Task: estimate the GGA-PBEsol result for Al2GaP2As (space group P3m1).
Answer: E_form -0.48 eV atom⁻¹

Task: estimate the GGA-PBEsol result for orthorhombic MoW3O12 (space group Pmmm, no. 47) (remark: doubtful: it includes the strain energy of another functional's geometry).
Answer: E_form -2.11 eV atom⁻¹

Q: What does GGA-PBEsol give for monoclinic Ge7C (space group C2/m, no. 12)?
A: The E_form is 0.28 eV atom⁻¹.

Q: What does r2SCAN+rVV10 give for monoclinic Hg2Pb2SSe3 (space group Pm, no. 6) (remark: doubtful: it includes the strain energy of another functional's geometry)?
A: The E_form is -0.40 eV atom⁻¹.

Q: What does PBE+U give for monoclinic CuGd4LiO7 (space group C2/m, no. 12)?
A: The E_form is -3.25 eV atom⁻¹.

Q: What does GGA-PBE give for BaSrTi2O6 (space group Amm2) (remark: doubtful: it includes the strain energy of another functional's geometry)?
A: The E_form is -3.08 eV atom⁻¹.

Task: estimate the GGA-PBEsol result for monoclinic NiCo2Si6 (space group C2/m, no. 12) (C2/m configuration).
Answer: E_form -0.57 eV atom⁻¹

Task: estimate the r²SCAN result for rhombohedral AlB2N3 (space group R32, no. 155) (remark: doubtful: it includes the strain energy of another functional's geometry).
Answer: E_form -0.89 eV atom⁻¹

Task: estimate the PBE+U result for orthorhombic CoPdRb3O4 (space group Cmcm, no. 63).
Answer: E_form -1.41 eV atom⁻¹

Task: estimate the GGA-PBEsol result for tetragonal SrSiN2 (space group P4/nmm, no. 129) (remark: doubtful: it includes the strain energy of another functional's geometry).
Answer: E_form -0.98 eV atom⁻¹

Task: estimate the GGA-PBE result for monoclinic Cu2H2OS (space group Pm, no. 6).
Answer: E_form -0.28 eV atom⁻¹

Task: estimate the PBEsol+D3(BJ) result for rhombohedral NaICl2 (space group R-3m, no. 166).
Answer: E_form -1.10 eV atom⁻¹

Task: estimate the PET-OMat-S (machine-learned potential) result for orthorhombic WTa2Si6 (space group C222, no. 21).
Answer: E_form -0.40 eV atom⁻¹

Task: estimate the DFT-LDA result for monoclinic Hf4S5TeSe2 (space group Cm, no. 8) (remark: doubtful: it includes the strain energy of another functional's geometry).
Answer: E_form -1.45 eV atom⁻¹

Task: estimate the r²SCAN result for InAlPSb (space group P-4m2) (remark: doubtful: it includes the strain energy of another functional's geometry).
Answer: E_form -0.32 eV atom⁻¹

Q: What does GGA-PBE give for orthorhombic Hf3WO8 (space group Cmmm, no. 65) (remark: doubtful: it includes the strain energy of another functional's geometry)?
A: The E_form is -2.90 eV atom⁻¹.